Computed values

r²SCAN+rVV10 gives Cs2LiPa2Se6 in C2/m, #12 a ΔE_hull of 49 meV per atom, a cohesive energy per atom of 4.61 eV atom⁻¹, a density of 5.33 g/cc and a formation enthalpy with spin-orbit coupling of -1.608 eV atom⁻¹.
r²SCAN predicts that Mg4AgAu5 in P4/mmm, #123 has a nearest-neighbour bond length d(Mg–Au) of 2.77 Å and a nearest-neighbour bond length d(Ag–Au) of 2.88 Å.
r²SCAN+rVV10 gives CuAuTe2 in C2/m, #12 (remark: elastically unstable) a density of 8.98 g/cc.
r²SCAN shifted to the HSE06 gap gives BiTa(P2O7)2 in P21/c, #14 a direct absorption onset at α = 1 μm⁻¹ of 4.97 eV, a computed offset of the absorption onset above the band gap of 0.36 eV, a direct absorption onset at α = 10 μm⁻¹ of 5.11 eV, an α_direct at λ = 589 nm of 0.00 per μm and a limiting efficiency of a 0.5-micrometre-thick solar cell based on the direct absorption spectrum of 0.0 %.